GGA-PBEsol gives InPt₆Co in P4/mmm ((001)-plane biaxial strain: +0.5%) (remark: not the ground state) a mean atomic volume of 15.1 A^3/atom.